Calculated properties

Crystal, Space group, Case, Theory, Distance from Ta to Si (the 4th nearest Si among the neighbors of Ta and of its starting site) [Å], Stretching force constant between Ta and Si (the 4th nearest Si among the neighbors of Ta and of its starting site) [eV/Å²]
4H-SiC, P63mc, "Ta on C's site, 4H polytype, quasi-cubic (k) C site, charge +2, 1 unpaired electron, Ta relaxed off the site", DFT-r2SCAN, 2.65, 5.7